formula	symmetry	system	experimental value	theory	result
H4CuO2F2	#12	-	refractive index 1.534 (monoclinic, at 589 nm, greatest principal value)	r2SCAN+rVV10	absorption edge at α = 10 μm⁻¹ 5.024 eV; reflectivity R(λ = 589 nm) 5.017 %; n at 589 nm 1.577; absorption index k at 589 nm 0.026; n at 193 nm 1.461; absorption index k at 193 nm 0.134
Cu2HgSiS4	#121	-	-	HSE06 hybrid DFT	absorption edge at α = 10 μm⁻¹ 2.969 eV; reflectivity R(λ = 589 nm) 21.83 %; n at 589 nm 2.749; absorption index k at 589 nm 0.112; n at 193 nm 2.140; absorption index k at 193 nm 1.335
Sn2STe	#38	-	-	r2SCAN+rVV10	absorption edge at α = 10 μm⁻¹ 0.853 eV; reflectivity R(λ = 589 nm) 55.30 %; n at 589 nm 3.813; absorption index k at 589 nm 3.310; n at 193 nm 0.972; absorption index k at 193 nm 1.877
Ca3In2O6	#139	at 6 GPa	-	DFT (PBEsol)	absorption edge at α = 10 μm⁻¹ 3.979 eV; reflectivity R(λ = 589 nm) 16.13 %; n at 589 nm 2.340; absorption index k at 589 nm 0.070; n at 193 nm 2.379; absorption index k at 193 nm 1.289
CaHfSe3	Amm2	-	-	SCAN0	absorption edge at α = 10 μm⁻¹ 2.808 eV; reflectivity R(λ = 589 nm) 24.31 %; n at 589 nm 2.945; absorption index k at 589 nm 0.000; n at 193 nm 1.850; absorption index k at 193 nm 1.538
PdGeS3	#12	-	-	HSE06 hybrid DFT	absorption edge at α = 10 μm⁻¹ 2.922 eV; reflectivity R(λ = 589 nm) 24.55 %; n at 589 nm 2.964; absorption index k at 589 nm 0.000; n at 193 nm 2.361; absorption index k at 193 nm 1.371
CuPN2	I-42d	-1.2% biaxial strain in the (001) plane	-	DFT (PBEsol)	absorption edge at α = 10 μm⁻¹ 3.052 eV; reflectivity R(λ = 589 nm) 23.17 %; n at 589 nm 2.856; absorption index k at 589 nm 0.005; n at 193 nm 2.232; absorption index k at 193 nm 0.890
Cs2CdSbH	P21/m	-	-	HSE12s	absorption edge at α = 10 μm⁻¹ 2.166 eV; reflectivity R(λ = 589 nm) 29.00 %; n at 589 nm 3.308; absorption index k at 589 nm 0.280; n at 193 nm 1.425; absorption index k at 193 nm 1.418
Pb2Sn2STe3	#99	-	-	DFT-LDA	absorption edge at α = 10 μm⁻¹ 0.937 eV; reflectivity R(λ = 589 nm) 67.09 %; n at 589 nm 4.604; n at 193 nm 1.179; absorption index k at 193 nm 1.643
CaFeAs2O6	#146	-	-	CAM-B3LYP	absorption edge at α = 10 μm⁻¹ 4.463 eV; reflectivity R(λ = 589 nm) 10.09 %; n at 589 nm 1.931; absorption index k at 589 nm 0.000; n at 193 nm 1.638; absorption index k at 193 nm 0.361
NiWO4	P2/c	+1% biaxial strain in the (010) plane	-	r2SCAN meta-GGA	absorption edge at α = 10 μm⁻¹ 3.021 eV; reflectivity R(λ = 589 nm) 22.96 %; n at 589 nm 2.838; absorption index k at 589 nm 0.067; n at 193 nm 1.677; absorption index k at 193 nm 1.226
Pd2GeS6	#12	-	-	TM	absorption edge at α = 10 μm⁻¹ 1.293 eV; reflectivity R(λ = 589 nm) 51.51 %; n at 589 nm 4.336; absorption index k at 589 nm 2.701; n at 193 nm 2.031; absorption index k at 193 nm 1.447
4H-SnS2	P63mc	at 6 GPa	SnS2 (P-3m1) at ambient pressure: refractive index 2.85 (in the basal plane)	HSE06+D3(BJ)	absorption edge at α = 10 μm⁻¹ 3.112 eV; reflectivity R(λ = 589 nm) 24.46 %; n at 589 nm 2.957; absorption index k at 589 nm 0.001; n at 193 nm 3.114; absorption index k at 193 nm 1.926
SeOCl2	#11	at 2 GPa	-	HSE06+D3(BJ)	absorption edge at α = 10 μm⁻¹ 4.344 eV; reflectivity R(λ = 589 nm) 13.55 %; n at 589 nm 2.165; absorption index k at 589 nm 0.000; n at 193 nm 1.465; absorption index k at 193 nm 1.271
Na2MgIBr3	#71	at 1.5 GPa	-	MGGAC	absorption edge at α = 10 μm⁻¹ 6.251 eV; reflectivity R(λ = 589 nm) 7.007 %; n at 589 nm 1.720; absorption index k at 589 nm 0.000; n at 193 nm 2.239; absorption index k at 193 nm 0.189
KRbSn2O3	R-3m	-	-	DFT (PBEsol)	absorption edge at α = 10 μm⁻¹ 2.408 eV; reflectivity R(λ = 589 nm) 18.96 %; n at 589 nm 2.490; absorption index k at 589 nm 0.333; n at 193 nm 1.581; absorption index k at 193 nm 0.873